layered hexagonal (held flat) GaN with Y on 33.3% of the cation sites, clamped to the wurtzite phase's (0001) plane at -1% biaxial strain, one quasi-random Ga32Y16N48 cell / r2SCAN+rVV10 / mean q_B(Ga): 1.61 e / mean q_B(Y): 1.98 e / mean q_B(N): -1.74 e
oxygen vacancy near the a-HfO₂/a-In₃GaZn₂O₈ interface, 5.1 Å into the amorphous HfO2 from interface 1, total charge +1, reaction: H in the O vacancy → the vacancy + H on a nearby anion / DFT (r2SCAN) (remark: one path at one site in one model; may include a change elsewhere in the stack; a lower spin state wasn't relaxed; only H's modes are counted; not checked against measurements) / ZPE(TS) − ZPE(initial state), H isotope: -0.050 eV / forward-barrier shift from zero-point motion with deuterium: -0.035 eV / zero-point energy correction to the reverse barrier for hydrogen: -0.171 eV / ZPVE correction to the reverse reaction barrier with D: -0.121 eV / reaction-energy shift from zero-point motion for ¹H: 0.121 eV / ΔE_ZPE (reaction, D): 0.086 eV
wurtzite AlN with Gd on 33.3% of the cation sites, (0001) film at 0% biaxial strain, one quasi-random Al32Gd16N48 cell, single domain / DFT-LDA (remark: the same calculation in r2SCAN+rVV10 missed its lab check) / out-of-plane d33,f of a substrate-clamped film: 8.72 pm/V
gaseous GaF2, name: gallium difluoride / binary-encounter-Bethe (BEB) theory on Hartree-Fock orbitals with an ωB97M-V threshold (remark: not checked against measurements) / ionization rate constant K_iz for Maxwellian electrons at T_e = 2 eV: 4.4e-17 m³/s / ionization rate constant K_iz for Maxwellian electrons at T_e = 3 eV: 4.1e-16 m³/s / ionization rate constant K_iz for Maxwellian electrons at T_e = 5 eV: 3.2e-15 m³/s / ionization rate constant K_iz for Maxwellian electrons at T_e = 10 eV: 2.1e-14 m³/s
thermal ALD of Mo on Mo(110) from Mo(acac)3, then (CH3)2NNH2, doses: 10 Pa for 2 s then 100 Pa for 10 s, with 5 s purges, acac: acetylacetonate / a mean-field microkinetic model on rev-vdW-DF2 (worse than guessing on published processes) (remark: this model missed its lab check; the precursor already loosens a ligand as it lands; the model has no sink for the precursor's carbon, so any that stays limits growth; no growth of Mo, with solid C favoured; that may be false, as this functional puts deposition too far uphill) / net Mo deposition per ALD cycle at 100 °C: 0.00 atoms/nm² / net Mo deposition per ALD cycle at 200 °C: 0.00 atoms/nm² / net Mo deposition per ALD cycle at 300 °C: 0.00 atoms/nm² / net Mo deposition per ALD cycle at 400 °C: 0.00 atoms/nm²
α-gallium mononitride, Mo interstitial / DD-RSH-CAM (remark: a lower state may be missing; less sure for a partly filled d or f shell; a charge may not be stable; an unsure finite-size correction; this method missed its lab check) / ε(+5/+4) − E_v: 0.18 eV / E_c − ε(+5/+4): 3.46 eV
SiHFClI⁻(g) → SiFClI⁻(g) + H(g) / ωB97M-V//ωB97X-D3(BJ) (remark: not checked against measurements) / 0 K dissociation energy: 1.54 eV
underdense amorphous InGaZnO₄ of density 5.24 g/cm³, O atom (bonded to 1 In, 1 Ga and 1 Zn; to 1 In, 1 Ga and 2 Zn without the defect; 2.80 Å from the defect) at an O vacancy holding two H (charge 0; as two H on metals; the missing O was bonded to 2 Ga and 2 Zn; nearest metals Ga at 1.8 Å, Zn at 2.1 Å, Ga at 2.7 Å, Zn at 2.7 Å and Zn at 3.6 Å) / HSE06 on r2SCAN geometries (remark: such values missed their lab check; a learned potential made the glass; includes a lasting rearrangement of the glass) / C_Q(¹⁷O): 5.11 MHz
NH₂/H-terminated AlN(10-10), with one NH₂ per surface Al and one H per surface N, reaction N-H* + AlBr3 → N-AlBr2* + HBr (first ligand exchange), 0.93 nm² slab cell / transition-state theory on r2SCAN+rVV10 (remark: this method missed its lab check on barriers; the products lie above the transition state) / log10(k/s⁻¹) from the adsorbed state at 100 °C: 5.1 / log10(k/s⁻¹) from the adsorbed state at 200 °C: 6.5 / log10(k/s⁻¹) from the adsorbed state at 300 °C: 7.4 / log10(k/s⁻¹) from the adsorbed state at 400 °C: 8.1
zirconium-doped R3m InGaZnO₄ with a dopant concentration of 1.4×10²¹ cm⁻³ (11.1% of the indium sites), crystal with separate Ga and Zn layers, neutral dopants in a periodic supercell, undoped r2SCAN lattice parameters, without SOC / HSE06 on r2SCAN geometries (remark: not checked against measurements) / Fermi level position with respect to the conduction band edge (E_F − E_c): 1.315 eV
rutile TiO₂ with 1 Ti replaced by Y and 1 O by Cl in a supercell of 8 formula units, lowest-energy configuration in the search, zero-stress geometry, symmetry Cm / r2SCAN+rVV10 (remark: not checked against measurements; its symmetry isn't settled) / effective number of neighbours coordinating yttrium: 5.9 / largest Y displacement magnitude u_max from ideal positions: 0.14 Å / largest O displacement magnitude u_max from ideal positions: 0.33 Å / largest Cl displacement magnitude u_max from ideal positions: 0.05 Å
*SiFN(CH₃)₂ → *N(CH₃)₂ + *SiF on the Si-terminated (110) facet of Mo₃Si / RPBE//rev-vdW-DF2 / transition-state energy relative to the adsorbed reactant: 0.68 eV